SrCa3(CO3)4 (R32)
functional: HSE06 hybrid DFT
calculated band-gap energy: 6.85 eV

Al1 Ca1 Ga3 Ir1 (Pmma)
functional: r2SCAN meta-GGA
imaginary part of the interband dielectric function at 3 eV: 19
imaginary part of the interband dielectric function at 5 eV: 7.6

Ga1 Mg2 Pd2 (Immm)
functional: r2SCAN meta-GGA
shear modulus: 31.3 GPa
elastic modulus (E): 84.3 GPa
Poisson coefficient: 0.35
crystallographic density D_x: 6.35 g cm⁻³
bulk modulus under hydrostatic loading: 87.0 GPa
A_U: 2.4

SrMgTiPt2 (I-4m2)
functional: r2SCAN meta-GGA
imaginary part of the interband dielectric function at 0.5 eV: 62
imaginary part of the interband dielectric function at 0.75 eV: 41
imaginary part of the interband dielectric function at 1 eV: 27
imaginary part of the interband dielectric function at 1.25 eV: 16
imaginary part of the interband dielectric function at 1.5 eV: 18
imaginary part of the interband dielectric function at 2 eV: 15

C₉H₇Br₂NO₂ (Cc)
functional: r2SCAN+rVV10
effective mass of holes in the b direction: 2.0 m0
effective hole mass parallel to a: 9.0 m0

K1 O8 Rb1 Re2 (C2/m)
functional: r2SCAN meta-GGA
average volume per atom: 18.6 Å³/atom

Cu4 Pd5 Ti1 (P4/mmm)
functional: r2SCAN meta-GGA
remark: elastically unstable
elastic constant C11: 175 GPa
elastic constant C12: 185 GPa
elastic constant C13: 149 GPa
elastic constant C33: 238 GPa
elastic constant C44: 87.3 GPa
elastic constant C66: 106 GPa

Cu1 Pt1 S2 Sb1 (Cmc2₁)
functional: r2SCAN meta-GGA
mean Cu Bader volume: 13.5 Å3
mean Pt Bader volume: 19.8 Å3
mean Sb Bader volume: 19.5 Å3
mean S Bader volume: 21.5 Å3

Al1 Au1 V2 (I4/mmm)
functional: r2SCAN meta-GGA
remark: With all its spins parallel, the crystal lies 153 meV per spin above this order in r2SCAN, which is far less than in the model. So its spins don't follow the model, and none of these values can be relied on
site-averaged V spin moment (incl. induced contributions): 1.68 μB

Ca2 Na3 Se6 U1 (C2/m)
functional: r2SCAN+rVV10
principal EFG component V_zz at the Ca site: 0.57 ×10²¹ V/m²
η_Q(Ca): 0.14
Ca NQCC (absolute value): 0.562 MHz
highest NQR transition frequency for Ca: 0.120 MHz

Al1 Cu2 S4 Sr1 (I4̄2m)
functional: r2SCAN meta-GGA
resistivity–mean free path product along the worst axis: 344 ×10⁻¹⁶ Ω m²

Os1 Re1 V6 (P4/mmm)
functional: r2SCAN meta-GGA
resistivity–mean free path product along the worst axis: 7.96 ×10⁻¹⁶ Ω m²

Al1 La12 Si5 (Immm)
functional: r2SCAN meta-GGA
average partial charge on lanthanum by Bader partitioning: 0.85 e
average partial charge on aluminum by Bader partitioning: -2.01 e
average partial charge on silicon by Bader partitioning: -1.65 e

Cu1 Ga2 Ni1 Y1 (I4̄m2)
functional: r2SCAN meta-GGA
number of electrons in occupied 4d states per Y atom: 2.0
Y 4d-band center vs. E_F (occupied states): -2.38 eV
number of electrons in occupied 3d states per Ni atom: 8.9
Ni 3d-band center vs. E_F (occupied states): -1.76 eV
number of electrons in occupied 3d states per Cu atom: 9.7
Cu 3d-band center vs. E_F (occupied states): -3.45 eV

C₂₄H₃₆N₂NiO₈ (P1)
functional: r2SCAN+rVV10
principal EFG component V_zz at the Ni site: 5.96 ×10²¹ V/m²
η_Q(Ni): 0.21
Ni NQCC (absolute value): 23.4 MHz
highest NQR transition frequency for Ni: 11.8 MHz

Al4 Ca1 Cu2 (Pnma)
functional: r2SCAN meta-GGA
resistivity–mean free path product along the worst axis: 31.7 ×10⁻¹⁶ Ω m²